With r2SCAN+U, we obtain for the calcium iron rhodium oxide Ca₂FeRhO₆ (P1̄, triclinic) a rigidity modulus of 64.1 GPa, a Young's modulus of 171 GPa, a Poisson's ratio ν of 0.33, a calculated density of 4.92 g/cm3, a bulk modulus under hydrostatic loading of 170 GPa and a universal anisotropy factor A_U of 0.49.
Calculations on CaLa₂CBi (P4/mmm, tetragonal) with r2SCAN+rVV10 yield a rigidity modulus of 42.2 GPa, a Young's modulus of 103 GPa, a Poisson's ratio ν of 0.22, a calculated density of 6.57 g/cm3, a bulk modulus under hydrostatic loading of 62.3 GPa and a universal anisotropy factor A_U of 0.15.
With r²SCAN, we obtain for the zirconium iridium phosphide ZrIr₅P (P4/mmm, tetragonal) a rigidity modulus of 144 GPa, a Young's modulus of 371 GPa, a Poisson's ratio ν of 0.29, a calculated density of 17.1 g/cm3, a bulk modulus under hydrostatic loading of 290 GPa and a universal anisotropy factor A_U of 0.28.
With r²SCAN, we obtain for M-type GdTaO4 (C2/c) a rigidity modulus of 73.3 GPa, a Young's modulus of 190 GPa, a Poisson's ratio ν of 0.30, a calculated density of 8.81 g/cm3, a bulk modulus under hydrostatic loading of 156 GPa and a universal anisotropy factor A_U of 0.28.
With r²SCAN, we obtain for the Fe-Ni-Zn compound FeNiZn (I4mm, tetragonal) a rigidity modulus of 73.9 GPa, a Young's modulus of 192 GPa, a Poisson's ratio ν of 0.30, a calculated density of 8.44 g/cm3, a bulk modulus under hydrostatic loading of 158 GPa and a universal anisotropy factor A_U of 1.4.
With r2SCAN+rVV10, we obtain for the La-Mg-Sn-Bi compound LaMgSnBi (Pmmm, orthorhombic) a rigidity modulus of 25.2 GPa, a Young's modulus of 65.5 GPa, a Poisson's ratio ν of 0.30, a calculated density of 7.30 g/cm3, a bulk modulus under hydrostatic loading of 53.9 GPa and a universal anisotropy factor A_U of 0.35.
With r2SCAN+rVV10, we obtain for Y4CTe2 (C2/m) a rigidity modulus of 43.9 GPa, a Young's modulus of 109 GPa, a Poisson's ratio ν of 0.24, a calculated density of 5.96 g/cm3, a bulk modulus under hydrostatic loading of 66.8 GPa and a universal anisotropy factor A_U of 0.80.
Calculations on the calcium hafnium tungsten oxide CaHfWO₆ (P3̄1c, trigonal) with r²SCAN yield a rigidity modulus of 54.1 GPa, a Young's modulus of 140 GPa, a Poisson's ratio ν of 0.29, a calculated density of 6.88 g/cm3, a bulk modulus under hydrostatic loading of 94.6 GPa and a universal anisotropy factor A_U of 1.0.
With r²SCAN, we obtain for CaPd4Al3 (R-3m) a rigidity modulus of 41.4 GPa, a Young's modulus of 107 GPa, a Poisson's ratio ν of 0.29, a calculated density of 6.72 g/cm3, a bulk modulus under hydrostatic loading of 73.9 GPa and a universal anisotropy factor A_U of 1.2.
With r²SCAN, we obtain for the Ca-Ru-Al compound CaRuAl₁₁ (C2/m, monoclinic) a rigidity modulus of 50.1 GPa, a Young's modulus of 128 GPa, a Poisson's ratio ν of 0.27, a calculated density of 3.33 g/cm3, a bulk modulus under hydrostatic loading of 94.0 GPa and a universal anisotropy factor A_U of 0.16.
With r2SCAN+rVV10, we obtain for SbAsTe₃ (C2/m, monoclinic) a rigidity modulus of 17.1 GPa, a Young's modulus of 41.7 GPa, a Poisson's ratio ν of 0.22, a calculated density of 6.12 g/cm3, a bulk modulus under hydrostatic loading of 22.9 GPa and a universal anisotropy factor A_U of 2.3.
With r²SCAN, we obtain for the Ca-Y-Pt compound Ca₃YPt₈ (R3m, rhombohedral) a rigidity modulus of 65.6 GPa, a Young's modulus of 172 GPa, a Poisson's ratio ν of 0.31, a calculated density of 13.1 g/cm3, a bulk modulus under hydrostatic loading of 154 GPa and a universal anisotropy factor A_U of 0.27.
With r²SCAN, we obtain for Y3Mg2Ir2PtZn (Amm2) a rigidity modulus of 35.9 GPa, a Young's modulus of 96.5 GPa, a Poisson's ratio ν of 0.34, a calculated density of 8.81 g/cm3, a bulk modulus under hydrostatic loading of 103 GPa and a universal anisotropy factor A_U of 0.55.
With r²SCAN, we obtain for Cu2AuSn4 (R-3m) a rigidity modulus of 28.2 GPa, a Young's modulus of 75.9 GPa, a Poisson's ratio ν of 0.35, a calculated density of 8.94 g/cm3, a bulk modulus under hydrostatic loading of 81.9 GPa and a universal anisotropy factor A_U of 0.49.
Calculations on the Sc-Ni-Ir-Al compound Sc₃NiIr₂Al₃ (P6̄2m, hexagonal) with r²SCAN yield a rigidity modulus of 31.3 GPa, a Young's modulus of 87.4 GPa, a Poisson's ratio ν of 0.39, a calculated density of 7.37 g/cm3, a bulk modulus under hydrostatic loading of 138 GPa and a universal anisotropy factor A_U of 3.1.
Calculations on the Sc-Ir-Pt-In compound ScIrPtIn (I4̄m2, tetragonal) with r²SCAN yield a rigidity modulus of 83.4 GPa, a Young's modulus of 216 GPa, a Poisson's ratio ν of 0.30, a calculated density of 13.5 g/cm3, a bulk modulus under hydrostatic loading of 178 GPa and a universal anisotropy factor A_U of 0.35.